V2Co2SrO8 (space group I41cd)
functional: r2SCAN+U and HSE06
electronic part of the relative permittivity (ε_el): 4.19
ε_ionic: 8.53
refractive index: 2.05
birefringence: 0.013
optical reflectivity at photon energies below E_g: 0.118
α_e: 19.5 Å³ per formula unit

PtCaTeO6 (space group P312)
functional: r2SCAN meta-GGA
electronic part of the relative permittivity (ε_el): 4.25
ε_ionic: 4.70
refractive index: 2.06
birefringence: 0.411
optical reflectivity at photon energies below E_g: 0.120
α_e: 14.6 Å³ per formula unit

FeC2O4·2H2O (space group C2/c)
functional: r2SCAN+U+rVV10 and HSE06
electronic part of the relative permittivity (ε_el): 2.55
ε_ionic: 2.43
refractive index: 1.60
birefringence: 0.241
optical reflectivity at photon energies below E_g: 0.053
α_e: 9.62 Å³ per formula unit

HfCaGe2O7 (space group C2)
functional: HSE06 hybrid DFT
electronic part of the relative permittivity (ε_el): 3.20
refractive index: 1.79
birefringence: 0.030
optical reflectivity at photon energies below E_g: 0.080
α_e: 14.8 Å³ per formula unit

GaH6B (space group C2/c)
functional: HSE06 hybrid DFT
electronic part of the relative permittivity (ε_el): 2.88
refractive index: 1.70
birefringence: 0.127
optical reflectivity at photon energies below E_g: 0.067
α_e: 7.18 Å³ per formula unit

Y7LaO12 (space group I212121)
functional: r2SCAN meta-GGA
electronic part of the relative permittivity (ε_el): 3.79
ε_ionic: 9.66
refractive index: 1.95
birefringence: 0.006
optical reflectivity at photon energies below E_g: 0.103
α_e: 35.3 Å³ per formula unit

InHoBa2Se5 (space group Cmc21)
functional: r2SCAN and r2SCAN+rVV10
electronic part of the relative permittivity (ε_el): 6.12
ε_ionic: 6.98
refractive index: 2.47
birefringence: 0.094
optical reflectivity at photon energies below E_g: 0.180
α_e: 40.0 Å³ per formula unit

eitelite Na2MgC2O6
functional: HSE06 hybrid DFT
electronic part of the relative permittivity (ε_el): 2.38
refractive index: 1.54
birefringence: 0.147
optical reflectivity at photon energies below E_g: 0.045
α_e: 8.55 Å³ per formula unit
measured: refractive index 1.6052 (eitelite, at 589 nm, in the basal plane)

Mg2MoO4 (space group P4122)
functional: r2SCAN+U and HSE06
electronic part of the relative permittivity (ε_el): 3.83
ε_ionic: 6.30
refractive index: 1.96
birefringence: 0.018
optical reflectivity at photon energies below E_g: 0.105
α_e: 9.14 Å³ per formula unit

magnetoplumbite-type Al12CaO19
functional: r2SCAN meta-GGA
remark: has imaginary modes
electronic part of the relative permittivity (ε_el): 3.08
refractive index: 1.76
birefringence: 0.004
optical reflectivity at photon energies below E_g: 0.075
α_e: 28.6 Å³ per formula unit
highest longitudinal-optic (LO) polar mode frequency: 926 cm^-1
measured: refractive index 1.7 (single crystal, approximate, 1-2% Nd)

Al2MnTeO8 (space group Cmmm)
functional: HSE06 hybrid DFT
electronic part of the relative permittivity (ε_el): 4.45
refractive index: 2.11
birefringence: 0.307
optical reflectivity at photon energies below E_g: 0.127
α_e: 14.7 Å³ per formula unit

MgTiO4B (space group P21/c)
functional: HSE06 hybrid DFT
electronic part of the relative permittivity (ε_el): 3.36
refractive index: 1.83
birefringence: 0.056
optical reflectivity at photon energies below E_g: 0.086
α_e: 7.29 Å³ per formula unit